{"formula": "trigonal NaIrS2", "sg": "#164", "xc": "DFT (LDA)", "remark": "doubtful", "mean electronic relative permittivity": 10.49, "long-wavelength refractive index (mean over directions)": 3.239}
{"formula": "rhombohedral Rb2BaSrI6", "sg": "#146", "xc": "DFT-r2SCAN", "mean electronic relative permittivity": 2.872, "long-wavelength refractive index (mean over directions)": 1.695, "birefringence (extraordinary less ordinary index)": -0.005}
{"formula": "Li3H3I2ClBr3", "sg": "Cm", "case": "-0.5% biaxial strain in the (001) plane", "xc": "r2SCAN+D3(BJ)-ATM", "mean electronic relative permittivity": 2.823, "long-wavelength refractive index (mean over directions)": 1.680}
{"formula": "tetragonal In2SSe2", "sg": "#109", "xc": "r2SCAN+D4", "mean electronic relative permittivity": 4.819, "long-wavelength refractive index (mean over directions)": 2.195}